Crystal; System; Theory; Remark; Result
the reaction SiC* → C* + Si* on Al-terminated θ-CuAl2(001); -; r2SCAN+rVV10//rev-vdW-DF2; not checked against measurements; reaction energy (each species adsorbed separately) -0.43 eV
clean C54-TiSi2(001); reaction HfCp(NMe2)3 → Hf(C5H5)(NMe2)2* + NMe2* (HfCp(NMe2)3 = (cyclopentadienyl)tris(dimethylamido)hafnium), supercell area of 1.57 nm²; RPBE//r2SCAN+rVV10; "not checked against measurements; other bonds change too; the slab has a lower form"; reaction energy (from the separated reactants to the adsorbed products) 0.29 eV
SiOCH, modeled as methylated amorphous SiO2 with 2.8 Si-CH3 and 1.4 OH per nm²; reaction O-H* + AlMe2(OiPr) → O-AlMe2* + iPrOH (AlMe2(OiPr) = isopropoxodimethylaluminium), supercell area of 1.45 nm²; optB88-vdW//r2SCAN+rVV10; "not checked against measurements; one patch of a glass that a learned potential made; the slab may have a lower form"; "reaction energy (from the separated reactants to the adsorbed products) -2.13 eV; reaction energy (from the separated reactants to the separated products) -0.62 eV; desorption energy of the gaseous product 1.51 eV"
bare ruthenium(0001); "reaction HfCl4 → HfCl3* + Cl* at a full inhibitor layer of HCOOH (bound by HCOOH → CHO2* + ½ H2; 7.6 per nm²), supercell area of 1.57 nm²"; r2SCAN+rVV10; "not checked against measurements; the inhibitors move aside, over an unknown barrier"; reaction energy (from the separated reactants to the adsorbed products) -0.50 eV
Ti(NH2)F3* dissociation to Ti(NH2)F2* + F* on the TiN(100) surface exposing both N and Ti; -; optB88-vdW//rev-vdW-DF2; this method puts whole depositions too far uphill; reaction energy (each species adsorbed separately) 1.27 eV
amorphous TiO2 with 4.1 OH/nm²; "reaction O-[C4H12NSi]* + Ru(EtCp)2 → O-Ru(EtCp)* + [C4H12NSi]EtCp* (Ru(EtCp)2 = bis(ethylcyclopentadienyl)ruthenium) at a full inhibitor layer of bis(dimethylamino)dimethylsilane (bound by SiMe2(NMe2)2 + H* → SiC4H12N* + C2H7N; 2.0 per nm²), less one molecule per cell,, supercell area of 1.46 nm²"; HSE06-D3(BJ)//r2SCAN+rVV10; "not checked against measurements; one patch of a glass that a learned potential made"; reaction energy (from the separated reactants to the adsorbed products) 1.99 eV
the reaction CH2CHCC* → CHCHCC* + H* on Mo(110); -; optB88-vdW//rev-vdW-DF2; not checked against measurements; reaction energy (each species adsorbed separately) -0.32 eV
amorphous Al2O3 with 7.2 OH/nm²; "reaction C2H5O* + H2 → C2H6O + H* at a full inhibitor layer of iodoethane (bound by EtI + H* → C2H5* + HI; 4.5 per nm²), supercell area of 1.11 nm²"; ωB97M-V//r2SCAN+rVV10; "r2SCAN+rVV10 missed its lab check on layers' densities and losses; one patch of a glass that a learned potential made; the slab has a lower form"; "reaction energy (from the separated reactants to the adsorbed products) 1.55 eV; reaction energy (from the separated reactants to the separated products) 2.16 eV; desorption energy of the gaseous product 0.61 eV"
bare tungsten(110); "reaction MoO2Cl2 → MoO2Cl* + Cl* at a full inhibitor layer of 3-hexyne (bound by hexyne → C6H9* + ½ H2; 3.4 per nm²), less one molecule per cell,, supercell area of 1.48 nm²"; optB88-vdW//r2SCAN+rVV10; not checked against measurements; reaction energy (from the separated reactants to the adsorbed products) -4.53 eV
CCO* dissociation to C2* + O* at the (111) surface of copper; -; r2SCAN+rVV10//rev-vdW-DF2; not checked against measurements; reaction energy (each species adsorbed separately) 1.17 eV
a-Si3N4 with 4.3 NH2/nm² and 4.3 NH/nm²; reaction N-H* + SiCl4 → N-SiCl3* + HCl, supercell area of 1.16 nm²; HSE06-D3(BJ)//r2SCAN+rVV10; "not checked against measurements; its edge-sharing tetrahedra may be unusually reactive; one patch of a glass that a learned potential made; the slab has a lower form"; reaction energy (from the separated reactants to the separated products) -0.74 eV
bond scission in SiBrCl* yielding SiBr* + Cl* on hexagonal MoSi2(10-11) terminated by Si atoms; -; optB88-vdW//rev-vdW-DF2; not checked against measurements; reaction energy (each species adsorbed separately) -0.37 eV
reaction chain-C6* → 2 CCC* on Al/Ni-terminated NiAl(110); chain-C6: a chain of bare carbon atoms; RPBE//rev-vdW-DF2; not checked against measurements; reaction energy (each species adsorbed separately) 0.95 eV
SiCl2CH3* dissociation to SiClCH3* + Cl* at the (111) surface of iridium; -; r2SCAN+rVV10//rev-vdW-DF2; not checked against measurements; reaction energy (each species adsorbed separately) -0.58 eV
amorphous Ta2O5 with 4.7 OH/nm²; "reaction [C4H9O3P]H* + HfCl4 → [C4H9O3P]HfCl3* + HCl at a full inhibitor layer of butylphosphonic acid (bound by BuPO3H2 + OH* → PC4H10O3* + H2O; 4.7 per nm²), less one molecule per cell,, supercell area of 1.27 nm²"; HSE06-D3(BJ)//r2SCAN+rVV10; "not checked against measurements; a chelated product may be lower; one patch of a glass that a learned potential made; the reference layer relaxed to a lower form; the slab has a lower form"; reaction energy (from the separated reactants to the separated products) -0.47 eV
Mo(NH3)Cl2* → Mo(HCl)(NH2)Cl* on the Mo/N-terminated β-Mo2N(001) surface; -; RPBE//rev-vdW-DF2; this method puts whole depositions too far uphill; reaction energy (each species adsorbed separately) 1.35 eV
the reaction CHCCHCHC* → CCHCHC* + CH* on Rh(111); -; rev-vdW-DF2; not checked against measurements; reaction energy (each species adsorbed separately) -0.42 eV
(001)-(2×1) surface of Si, clean away from the reaction site; reaction Cl* + H* → HCl(g) (recombinative desorption) at facing atoms of two dimer rows (Ge-Cl and Ge-H), surface supercell of 2.36 nm²; HSE06-D3(BJ)//r2SCAN+rVV10; "not checked against measurements; a state with two lone dangling bonds may have a lower, spin-polarized form"; "reaction energy (to the separated products) 1.70 eV; reaction energy (to the adsorbed products, before desorption) 1.27 eV; desorption energy of the gaseous product 0.43 eV"
amorphous HfO2 with 6.7 OH per nm²; "reaction [C2H3O2]* + Ru(tmm)(CO)3 → [C2H3O2]Ru(tmm)(CO)2* + CO (Ru(tmm)(CO)3 = tricarbonyl(trimethylenemethane)ruthenium) at a full inhibitor layer of acetic acid (bound by AcOH + OH* → C2H3O2* + H2O; 6.7 per nm²), 1.19 nm² cell"; optB88-vdW//r2SCAN+rVV10; "not checked against measurements; one patch of a glass that a learned potential made"; "reaction energy (from the separated reactants to the adsorbed products) 0.38 eV; reaction energy (from the separated reactants to the separated products) 0.66 eV"